Calculated properties

Within DFT-PBEsol, the (001) face of Nb₄CrN₅ [I4/m] (slab thickness = 4.3 Å) is found to have a density of states within about 0.2 eV of the Fermi level of 0.369 states/eV per atom, a spin polarisation near the Fermi level of -17.24 % and a largest spin moment on one atom of 2.356 μB.